Computed values

Within SG4, the (100) face of Cs₂CuBrCl₆ in I4/mmm, tetragonal (3.7 Å film) is found to have an IP of 5.88 eV.
Neutral tungsten on the tantalum site (site 2 of 2) in Ta₂W₃MoN₆ in Cm, monoclinic (36-atom cell) was studied in r2SCAN+SOC, where its electronic DOS in a window of about ±0.4 eV centered on the Fermi energy equals 0.461 states/eV per atom.
Within rVV10, a free-standing 2D crystal of SnZnTe₂ in P6₃mc, hexagonal (2 layers) is found to have an electron effective mass of 0.34 m_e.
Fluorine incorporated on the oxygen sublattice (site 3 of 3) in Li₃ScB₂O₆ in P2₁/c, monoclinic (1 in 24) was studied in DFT-LDA, where its calculated largest energy gap near the Fermi level equals 4.573 eV and its calculated energy separation between the highest filled and lowest empty states equals 0.000 eV.
Within DFT (PBEsol), Co2Ni2Cu3 in C2/m is found to have a magnetization M of 0.63 μB/atom.
Within DFT (PBEsol), YGaSc4Al4N10 in C2 is found to have a harmonic mean of the directional hole effective masses of 0.488 m_e and a ΔE_mix vs. C2/m YSc₂Al₂N₅ and C2/m GaSc₂Al₂N₅ of -1.781 meV/atom.
The (11-20) surface of ScBN2 in P3m1 (4.6 Å film) was studied in HSE06 hybrid DFT, where its surface formation energy equals -0.39 J m⁻².
The (100) surface of Rh5Ge3 in Pbam (8.1 Å film) was studied in r2SCAN+D3(BJ)-ATM, where its electronic DOS in a window of about ±0.2 eV centered on the Fermi energy equals 0.720 states/eV per atom.